DFT results

CsYHgSe3 (Cmcm) (+1.5% uniaxial strain along [010], other dimensions held) was studied in PBEsol, where its hole effective mass (harmonic mean over directions) equals 0.395 m_0, its strain energy equals 0.610 meV atom⁻¹ and its longitudinal stress in uniaxial tension (+) or compression (−) equals 0.470 GPa. Within HSE06, RhCsS2 (R3m) is found to have a computed band gap of 2.23 eV.